initially unpassivated InP(110) with oxygen adsorbed to an areal density of 8.2 atoms/nm², reaction 1/2 O2(g) → O(surface), in-plane supercell area: 1.47 nm2
functional: rev-vdW-DF2//r²SCAN+rVV10
remark: r2SCAN+rVV10 missed its lab check on metals; a rebuilt layer, which a real surface needn't reach
mean energy change of the reaction on going from zero to this coverage: -3.00 eV
mean energy of reaction for raising the coverage from 4.1 per nm² to this value: -3.02 eV